Q: What does transition-state theory on RPBE-D3(0) on r2SCAN+rVV10 geometries give for one He atom on free-standing pristine monolayer 1T-PtSe2 (remark: not checked against measurements; bonds of the sheet break open; rough, by a factor of ten or more; no tunnelling)?
A: The log10 of the permeation rate per pore in s⁻¹ from the gas at 1 bar and 25 °C is -64.1 and the log10 of the permeation rate per pore in s⁻¹ from the gas at 1 bar and 400 °C is -24.7.

Task: estimate the r2SCAN meta-GGA result for an O atom (neighbours Ga at 1.81 Å (which has 4 O), In at 2.14 Å (6 O), In at 2.16 Å (4 O); 2.74 Å from the defect) at an O vacancy holding two H (charge 0; as two H on metals; the missing O was bonded to 2 In, 1 Ga and 1 Zn; nearest metals Zn at 1.9 Å, Ga at 2.1 Å, In at 2.5 Å, In at 3.1 Å and In at 3.6 Å) in amorphous InGaZnO_x (In/Ga/Zn molar ratio 3/2/1) (remark: not checked against measurements; a learned potential made the glass; with the core hole its sign may differ).
Answer: initial-state O 1s binding energy relative to the average for oxygen in the defect-free film -0.51 eV and O 1s binding energy shift in the initial-state approximation, relative to the same atom without the defect -0.65 eV

Task: estimate the transition-state theory on rev-vdW-DF2//r2SCAN+rVV10 result for the reaction O-AlMe(OiPr)* + H2O → O-Al(OH)(OiPr)* + CH4 (co-reactant's ligand exchange; following O-H* + AlMe2(OiPr) → O-AlMe(OiPr)* + CH4; the grafted Al is bonded to one O and one OH of the surface) on hydroxylated α-Al$_{2}$O$_{3}$(0001) with 15.3 bridging OH/nm² (in-plane supercell area 1.37 nm²) (remark: r2SCAN+rVV10 missed its lab check on barriers).
Answer: log10(k/s⁻¹) from the adsorbed state at 300 °C 6.4 and log10(k/s⁻¹) from the adsorbed state at 400 °C 7.3

Q: What does rev-vdW-DF2 give for the band of the rock of CH3 bonded to Si (the highest in wavenumber of 3 such; 3 modes per cell) at the reacting site after the step N-H* + SiMe3(NMe2) → N-SiMe3* + HNMe2 on (NH$_{2}$ + H)/AlN(10$\bar{1}$0) at full coverage (one NH$_{2}$ atop each surface Al, one H atop each surface N) (0.9 nm² per periodic cell) (remark: not checked against measurements; the product may have lower forms)?
A: The I$_{IR}$ per cell (E ⊥ surface) is 9.2 km/mol.

Task: estimate the PBE0-D3(BJ)/SMD//B3LYP-D4 with no outer waters result for the aqueous conversion of [Zn(C3H2O4)(OH)(H2O)3]⁻ (distorted trigonal bipyramidal, singlet, ligand bound by 1 carboxyl O) to [Zn(C3H2O4)(OH)(H2O)]⁻ (tetrahedral, singlet, ligand bound by 2 carboxyl O) (balanced by liquid water; ligand, in any protonation state: malonate) (remark: not checked against measurements).
Answer: standard free energy change ΔG° at 25 °C -31.0 kJ/mol

Q: What does DFT-LDA give for vacancy-compensated Mg-doped Pca2₁ Hf$_{0.5}$Zr$_{0.5}$O$_{2}$, Mg on 3.12% of cation sites and vacancies on 1.56% of O sites (Zr$_{16}$Hf$_{15}$MgO$_{63}$ SQS (one configuration), (001) film, in-plane strain -3% biaxial, single domain, long axis labelled 1, polarization axis labelled 3 with its sense taken from the fluorite parent) (remark: not checked against measurements)?
A: The stiffness matrix element C11 is 460 GPa, the stiffness matrix element C22 is 399 GPa, the stiffness matrix element C33 is 442 GPa, the stiffness matrix element C23 is 172 GPa, the stiffness matrix element C13 is 160 GPa and the stiffness matrix element C12 is 236 GPa.

Q: What does r2SCAN+rVV10 give for the band of the scissor of BH2 bonded to Ge and Si (one mode per cell) at the reacting site after the step BH3(g) + H* → BH2* + H2(g) (at a surface Ge atom next to Si) on H-covered Si(001)-2×1 (2.4 nm² cell) (remark: the product may have lower forms)?
A: The harmonic vibrational frequency is 1084 1/cm and the ω$_{harm}$ (D in place of H) is 827 1/cm.

Q: What does TASK give for oxygen vacancy near the a-Al$_{2}$O$_{3}$/a-SiO$_{2}$ interface (d = 1.2 Å from interface 2 into a-Al$_{2}$O$_{3}$, local coordination 2 × Al) (remark: one site in one model; a metastable level in HSE06; the same calculation in HSE06 missed its lab check)?
A: The (+1/0) charge transition level above the VBM of amorphous Al$_{2}$O$_{3}$ is 1.88 eV.

Task: estimate the PBEsol on HSE06 geometries result for F on O's site next to F on O's site in monoclinic HfO2 in P21/c (charge -1, spin 1/2, on the O site with 3 Hf at a mean 2.08 Å and the O site with 3 Hf at a mean 2.08 Å, about C1 symmetry, nucleus: Hf with 5 O at 2.05 to 2.60 Å and 1 F at 2.23 Å, with the most spin) (remark: hardly checked against measurements for such a metal; the orbital term is left out, and may be large; the isotropic part lacks core polarization).
Answer: A$_{iso}$(¹⁷⁷Hf) 117 MHz and dipolar ¹⁷⁷Hf hyperfine coupling constant T (A∥ = a$_{iso}$ + 2T) -5.80 MHz

Q: What does r2SCAN+rVV10//rev-vdW-DF2 give for NH$_{2}$N* → NHN* + H* on Ru(10$\bar{1}$5) (remark: not checked against measurements)?
A: The ΔE$_{rxn}$ (species adsorbed separately) is -0.93 eV.

Task: estimate the r2SCAN with HSE06 band edges result for the Ru interstitial in cubic yttrium sesquioxide in Ia$\bar{3}$ (remark: a lower state may be missing; less sure for a partly filled d or f shell; an unsure finite-size correction; the host's gap may be too narrow).
Answer: (3+/2+) triple donor level above the valence band 1.54 eV and (3+/2+) triple donor level below the conduction band 4.12 eV

Task: estimate the ωB97M-V/SMD//B3LYP-D4 with 12 explicit outer waters result for the displacement of one H$_{2}$O from [Zn(H$_{2}$O)$_{6}$]²⁺(aq) by C$_{4}$H$_{4}$O$_{5}$²⁻(aq) to form [Zn(C$_{4}$H$_{4}$O$_{5}$)(H$_{2}$O)$_{5}$](aq) (ligand, in any protonation state: L-malate) (remark: this method missed its lab check; the method's mean absolute error on like measurements is 1.8 log units).
Answer: log₁₀ K$_{bind}$ (25 °C) 7.1 and standard molar Gibbs energy of reaction at 25 °C -40.3 kJ/mol

Q: What does r2SCAN+rVV10 give for a freestanding (101)-oriented ZrO$_{2}$ thin film 8 cation layers thick, cut from the ferroelectric orthorhombic Pca2_1 phase (polar axis along c, 1 H$_{2}$O adsorbed on each surface and 1 H⁺ transferred from the positive to the negative surface per 37 Å² cell) (remark: not checked against measurements)?
A: The separation of cation layers 1 and 2 (layer 1 at the face with positive polarization charge) is 1.662 Å, the separation of cation layers 2 and 3 (layer 1 at the face with positive polarization charge) is 1.846 Å, the separation of cation layers 3 and 4 (layer 1 at the face with positive polarization charge) is 1.837 Å, the separation of cation layers 4 and 5 (layer 1 at the face with positive polarization charge) is 1.825 Å, the separation of cation layers 5 and 6 (layer 1 at the face with positive polarization charge) is 1.811 Å and the separation of cation layers 6 and 7 (layer 1 at the face with positive polarization charge) is 1.869 Å.

Task: estimate the r2SCAN ΔSCF on r2SCAN+rVV10 geometries result for a Ta atom (bonded to 5 Br) of gaseous tantalum pentabromide (TaBr5) (isolated molecule) (remark: its lab check passed, but lacked some of these elements; less sure for a transition metal in a compound).
Answer: XPS chemical shift of Ta 4f7/2 vs. Ta bonded to 5 Cl in TaCl$_{5}$(g) -0.69 eV, initial-state contribution to the Ta 4f7/2 core-level shift relative to Ta bonded to 5 Cl in gas-phase TaCl$_{5}$ -0.26 eV and final-state contribution to the Ta 4f7/2 core-level shift relative to Ta bonded to 5 Cl in gas-phase TaCl$_{5}$ -0.43 eV

Q: What does rev-vdW-DF2//r2SCAN+rVV10 give for the reaction O-H* + TiBr4 → O-TiBr3* + HBr (first ligand exchange) on OH-terminated α-cristobalite SiO$_{2}$(101) with 4.9 OH nm⁻² as single silanols (A$_{cell}$ = 1.63 nm²) (remark: r2SCAN+rVV10 missed its lab check on barriers)?
A: The E$_{a}$ (from the adsorbed state) is 0.60 eV, the TS energy relative to isolated reactants is 0.01 eV, the reverse activation energy relative to the adsorbed products is 0.61 eV and the effective barrier with desorption included (largest climb from any state to a later one along the reaction path) is 0.60 eV.

Task: estimate the optB88-vdW//rev-vdW-DF2 result for the loss of one H atom from adsorbed NH$_{3}$ to the Mo(110) surface, leaving NH$_{2}$* and H*, at a NH precoverage of 7.1 per nm² (slab cell with a surface area of 1.12 nm²) (remark: not checked against measurements; the layer rearranges into a lower form than its reference; the layer has a lower arrangement that the search missed; the search may have missed a lower arrangement of the layer).
Answer: ΔE$_{rxn}$ (species adsorbed separately) -0.82 eV

Task: estimate the r2SCAN+rVV10 result for a shorted parallel-plate capacitor made of (0001)-oriented WZ AlN and (100)-oriented, oxygen-terminated IrO$_{2}$ electrodes (thickness: 8 cation planes, electrodes: IrO$_{2}$ (rutile) strained to the film, domain state: single) (remark: the same calculation in HSE06 missed its lab check; an electrode reconstructed; an interface reacted).
Answer: n-type Schottky barrier with polarisation pointing away from the interface 3.59 eV, electron Schottky barrier height with polarization pointing toward the interface 3.29 eV, hole injection barrier at the electrode from which the polarization points away 1.33 eV and p-type SBH (polarization into the interface) 1.63 eV

Q: What does HSE06 hybrid DFT give for a Mn dopant on a Ga site in indium gallium zinc oxide in P2/m (Ga and Zn ordered in rows, charge +1, spin 3/2, about Cs symmetry, nucleus: O with 1 Mn at 1.85 Å, 1 Ga at 1.90 Å and 1 Zn at 2.07 Å, 1.85 Å from the atom with the most spin, mean of 2 alike)?
A: The isotropic hyperfine interaction with the oxygen-17 nucleus is -10.6 MHz, the ¹⁷O dipolar hyperfine coupling T (A∥ = a$_{iso}$ + 2T) is 4.57 MHz, the eQV_zz/h at the ¹⁷O nucleus is 5.81 MHz, the electric field gradient asymmetry parameter is 0.21, the ∫(ρ↑ − ρ↓) dV over the atom's Voronoi cell is 0.037 electrons and the N$_{s}$↑ − N$_{s}$↓ in the atom's PAW sphere is 0.003 electrons.

Task: estimate the rev-vdW-DF2 result for CH$_{3}$O(ads) on HfN(100), mixed Hf–N termination (slab cell with a surface area of 1.03 nm²) (remark: not checked against measurements; the surface itself rearranges; the program warned about an electronic state).
Answer: average formation energy per adsorbate at a coverage of 11.7 nm⁻², relative to gas-phase CH$_{4}$, H$_{2}$O and H$_{2}$ -0.20 eV

Q: What does r2SCAN meta-GGA give for Ru(hcp)(0001) / a-TiN, about 15 Å, melt-quenched / Ru(hcp)(0001) (energetically most favorable of 3 small supercell samples, bottom-to-top layer order, in-plane alignment with close-packed rows parallel) (remark: this method missed its lab check; a learned potential made the glass)?
A: The rigid-separation work at the weakest cleavage plane is 3.50 J/m², the W$_{sep}$ (relaxed) at the weakest rigid cut is 2.23 J/m², the unrelaxed work of separation of the lower Ru/TiN interface is 4.59 J/m² and the rigid W$_{sep}$ between the TiN and the upper Ru is 4.22 J/m².

Task: estimate the CCSD(T)//ωB97X-D3(BJ) result for the reaction AlF$_{3}$(C$_{2}$H$_{4}$)(g) + e⁻ → AlF$_{2}$(C$_{2}$H$_{4}$)⁺(g) + F⁻(g) + e⁻ (remark: not checked against measurements).
Answer: thermochemical onset at 0 K 10.36 eV

Task: estimate the r2SCAN+rVV10 result for the O$_{3}$/anatase TiO$_{2}$(101) adsorption system with a bare substrate (adsorbed without dissociation, 0.86/nm²).
Answer: shortest bond length between an O atom of the adsorbate and an Ti atom of the surface 2.33 Å and largest adsorption-induced change in O-O bond length 0.036 Å

Task: estimate the r2SCAN+rVV10 result for Al-substituted m-phase ZrO$_{2}$ (P21/c) with an Al cation fraction of 12.5% and a compensating O-vacancy fraction of 3.12% (stress-free, Zr$_{28}$Al$_{4}$O$_{62}$ SQS supercell, one configuration).
Answer: average clamped static dielectric constant 19.5, lowest eigenvalue of the clamped static dielectric tensor 16.6, middle eigenvalue of the static dielectric tensor at fixed strain 20.4 and maximum principal value of the clamped static dielectric tensor (constant strain) 21.5

Q: What does r2SCAN meta-GGA give for interstitial Ga in amorphous Si$_{2}$N$_{2}$O (q = +3, E$_{F}$ = E$_{g}$/2 above the VBM, average of the lowest-energy sites of all cells) (remark: not checked against measurements; a learned potential made the glass; the guest binds to a flaw of the glass in some cells)?
A: The heat of solution relative to bulk Ga is 4.99 eV and the E$_{sol}$ (ref. free Ga atom) is 2.15 eV.